First-principles data

## orthorhombic AlIn₃As₂Sb₂ (Fmm2)
PBEsol results
average distance d_avg from Al to the 4 nearest atoms: 2.571 Å

## monoclinic Hg₂AlIn₃Te₈ (C2)
PBEsol results
average distance d_avg from Al to the 4 nearest atoms: 2.647 Å
average distance d_avg from In to the 4 nearest atoms: 2.801 Å